Computed values

## reaction Ir(cod)(Cp)* → Ir(Cp)* + cod* on Ir(111) precovered with 1.2 (Cp) per nm², 1.61 nm² cell, cod: 1,5-cyclooctadiene
rev-vdW-DF2 results
remark: a stray imaginary mode, so a lower structure may lie near; DFT didn't follow the whole path
Ir-C bond length in the transition state (breaking bond): 2.26 angstrom
magnitude of the imaginary frequency at the transition state in the rigid-slab approximation: 188 cm⁻¹
net charge on the adsorbate at the saddle point (Bader partitioning): 0.28 e
ZPE(TS) − ZPE(reactant state): -0.21 eV